DFT results

According to DFT (r2SCAN), a Ga atom (bonded to 4 O at 1.83 to 1.89 Å) (the lower in coupling of 2 such) in Ga2O3 in the amorphous state (non-defective cell, melt-quench realization 2) (remark: such values missed their lab check; a learned potential made the glass) has a ⁷¹Ga quadrupolar coupling constant C_Q of 11.7 MHz and a quadrupolar asymmetry parameter η_Q of 0.87.

At the HSE06 on r2SCAN geometries level, a Ga atom (bonded to 4 O at 1.80 to 1.87 Å) in amorphous In-Ga-Zn oxide (In:Ga:Zn = 1:3:2) (defect-free, quenched sample 4) (remark: such values missed their lab check; a learned potential made the glass) shows a ⁷¹Ga quadrupolar coupling constant C_Q of -11.1 MHz.

According to HSE06 on r2SCAN geometries, a Ga atom (bonded to 4 O at 1.83 to 1.89 Å) (the 2nd highest in coupling of 3 such) in amorphous In-Ga-Zn oxide (In:Ga:Zn = 1:4:1) (defect-free, quenched sample 2) (remark: such values missed their lab check; a learned potential made the glass) has a ⁷¹Ga quadrupolar coupling constant C_Q of 13.6 MHz.

At the HSE06 on r2SCAN geometries level, a Ga atom (bonded to 5 O at 1.82 to 2.28 Å) in InGaZnO4 in the amorphous state (non-defective cell, melt-quench realization 2) (remark: such values missed their lab check; a learned potential made the glass) shows a ⁷¹Ga quadrupolar coupling constant C_Q of 23.7 MHz.

At the HSE06 on r2SCAN geometries level, a Ga atom (neighbours O at 1.83, 1.84 and 1.88 Å; H at 1.56 Å; nearest metal Ga at 2.96 Å; 1.56 Å from the defect) at interstitial H (charge -1; as H on metal; nearest metals Ga at 1.6 Å, Ga at 2.1 Å, Ga at 2.9 Å, Zn at 3.1 Å and Zn at 3.2 Å) in amorphous Ga-Zn mixed oxide with a molar Ga-to-Zn ratio of 2:1 (remark: such values missed their lab check; a learned potential made the glass; usually not the lowest form at this charge; includes a lasting rearrangement of the glass) shows a ⁷¹Ga quadrupolar coupling constant C_Q of -14.0 MHz and a quadrupolar asymmetry parameter η_Q of 0.42.

According to HSE06 on r2SCAN geometries, a Ga atom (bonded to 4 O; 3.70 Å from the defect) at an O vacancy (charge +2; the missing O was bonded to 1 Ga and 2 Zn; nearest metals Zn at 2.0 Å, Ga at 2.1 Å, Zn at 2.3 Å, In at 3.5 Å and Ga at 3.6 Å) in amorphous InGaZnO_x (In/Ga/Zn molar ratio 4/2/3) (remark: such values missed their lab check; a learned potential made the glass) has a ⁷¹Ga quadrupolar coupling constant C_Q of -16.7 MHz.

According to HSE06 on r2SCAN geometries, a Ga atom (bonded to 4 O; 2.50 Å from the defect) at interstitial H (charge +1; as a hydroxyl; nearest metals Ga at 2.3 Å, Zn at 2.4 Å, Ga at 2.5 Å, Zn at 2.7 Å and Ga at 2.9 Å) in amorphous InGaZnO_x (In/Ga/Zn molar ratio 1/2/1) (remark: such values missed their lab check; a learned potential made the glass; the sign means little, as η is near 1) has a ⁷¹Ga quadrupolar coupling constant C_Q of 7.6 MHz.

According to LAK on r2SCAN geometries, a Ga atom (bonded to 4 O; 3.89 Å from the defect) at an O vacancy holding one H (charge +1; as H on metal; the missing O was bonded to 3 Ga; nearest metals Ga at 2.0 Å, Ga at 2.2 Å, Ga at 2.7 Å, Ga at 3.0 Å and Ga at 3.3 Å) in amorphous In-Ga mixed oxide with a molar In-to-Ga ratio of 1:5 (remark: such values missed their lab check; a learned potential made the glass; includes a lasting rearrangement of the glass) has a ⁷¹Ga quadrupolar coupling constant C_Q of 19.0 MHz.

According to DFT (r2SCAN), a Ga atom (bonded to 4 O; 3.16 Å from the defect) at an O vacancy (charge +2; the missing O was bonded to 2 Ga and 1 Zn; nearest metals Ga at 2.1 Å, Zn at 2.4 Å, Zn at 3.1 Å, Ga at 3.2 Å and Zn at 3.5 Å) in amorphous In-Ga-Zn oxide (In:Ga:Zn = 1:1:2) (remark: such values missed their lab check; a learned potential made the glass; the sign means little, as η is near 1) has a ⁷¹Ga quadrupolar coupling constant C_Q of 19.6 MHz and a quadrupolar asymmetry parameter η_Q of 0.91.

According to DFT (r2SCAN), a Ga atom (bonded to 4 O; 2.74 Å from the defect) at an O vacancy (charge +2; the missing O was bonded to 1 In, 1 Ga and 1 Zn; nearest metals In at 2.3 Å, Zn at 2.5 Å, Ga at 2.7 Å, In at 3.4 Å and In at 3.5 Å) in amorphous InGaZnO_x (In/Ga/Zn molar ratio 1/1/4) (remark: such values missed their lab check; a learned potential made the glass) has a ⁷¹Ga quadrupolar coupling constant C_Q of -19.8 MHz and a quadrupolar asymmetry parameter η_Q of 0.61.

According to HSE06 on r2SCAN geometries, a Ga atom (bonded to 4 O at 1.83 to 1.87 Å) in amorphous InGaZnO_x (In/Ga/Zn molar ratio 2/2/1) (non-defective cell, melt-quench realization 7) (remark: such values missed their lab check; a learned potential made the glass) has a ⁷¹Ga quadrupolar coupling constant C_Q of -7.9 MHz.

At the LAK on r2SCAN geometries level, a Ga atom (bonded to 5 O; 2.65 Å from the defect) at interstitial H (charge -1; as a hydroxyl; nearest metals Ga at 2.5 Å, Ga at 2.6 Å, Ga at 2.6 Å, Ga at 2.7 Å and Ga at 2.8 Å) in amorphous Ga-Zn mixed oxide with a molar Ga-to-Zn ratio of 5:1 (remark: such values missed their lab check; a learned potential made the glass; metals trap two of the electrons, and in HSE06 such forms are almost never as stable as charge +1) shows a ⁷¹Ga quadrupolar coupling constant C_Q of 19.1 MHz.

At the r2SCAN with semicore states level, a Ga atom (bonded to 4 O at 1.84 to 1.90 Å) (the higher in coupling of 2 such) in amorphous In-Ga mixed oxide with a molar In-to-Ga ratio of 1:1 (non-defective cell, melt-quench realization 1) (remark: such values missed their lab check; a learned potential made the glass) shows a ⁷¹Ga quadrupolar coupling constant C_Q of -9.1 MHz.

According to HSE06 on r2SCAN geometries, a Ga atom (bonded to 5 O at 1.85 to 2.15 Å) in amorphous InGaZnO_x (In/Ga/Zn molar ratio 2/3/1) (non-defective cell, melt-quench realization 2) (remark: such values missed their lab check; a learned potential made the glass) has a ⁷¹Ga quadrupolar coupling constant C_Q of -20.8 MHz.

At the HSE06 on r2SCAN geometries level, a Ga atom (bonded to 4 O; 3.98 Å from the defect) at an O vacancy (charge +2; the missing O was bonded to 1 In and 2 Ga; nearest metals In at 2.0 Å, Ga at 2.6 Å, Ga at 2.7 Å, Zn at 3.1 Å and Zn at 3.3 Å) in amorphous InGaZnO_x (In/Ga/Zn molar ratio 2/1/1) (remark: such values missed their lab check; a learned potential made the glass) shows a ⁷¹Ga quadrupolar coupling constant C_Q of -26.1 MHz.

According to DFT (r2SCAN), a Ga atom (bonded to 4 O; 3.47 Å from the defect) at interstitial H (charge +1; as a hydroxyl; nearest metals Ga at 2.4 Å, Zn at 2.5 Å, Zn at 2.6 Å, Zn at 3.1 Å and Ga at 3.2 Å) in amorphous InGaZnO_x (In/Ga/Zn molar ratio 5/1/3) (remark: such values missed their lab check; a learned potential made the glass; includes a lasting rearrangement of the glass) has a ⁷¹Ga quadrupolar coupling constant C_Q of 19.1 MHz and a quadrupolar asymmetry parameter η_Q of 0.59.